Computed values

PBEsol gives intermetallic AgAu (Pmma, No. 51) a bulk modulus of 145 GPa.
PBEsol predicts that CsRb2Ir3Se6 (Cm) has a bulk modulus of 62 GPa.
r2SCAN predicts that intermetallic HfTiMoCu (P4mm, No. 99) has a mean atomic volume of 16 Å³/atom.
r2SCAN predicts that BeZn₃Te₃S (Cm, No. 8) has a low-frequency dielectric constant of 10.